{"compound": "H atom in an interstitial position near the boundary between orthorhombic HfO2(100) and amorphous SiO2", "system": "on the a-SiO2 side, 1.5 Å from interface 2, bonds: 1 O at charge +1, 1 Hf and 1 Si at charge -1", "method": "TASK", "remark": "one site in one model; one charge is only metastable; the H stays a proton, with its electrons on the stack's own atoms; the same calculation in HSE06 missed its lab check", "CTL (+1/0) relative to the o-HfO2 VBM [eV]": 6.10}
{"compound": "V_O near the orthorhombic HfO2(100)/amorphous Al2O3 interface", "system": "2.1 Å into orthorhombic HfO2 from interface 2, site bonded to 3 Hf", "method": "HSE06 hybrid DFT", "remark": "one site in one model; this method missed its lab check", "CTL (+2/+1) relative to the o-HfO2 VBM [eV]": 3.64, "(+2/+1) transition level below the conduction band minimum of orthorhombic HfO2 [eV]": 2.39, "+2/+1 trap level above the valence band edge of amorphous Al2O3 [eV]": 3.12, "trap depth below the conduction band of amorphous Al2O3, +2/+1 transition [eV]": 2.32, "CTL (+1/0) relative to the o-HfO2 VBM [eV]": 3.95, "(+1/0) transition level below the conduction band minimum of orthorhombic HfO2 [eV]": 2.08}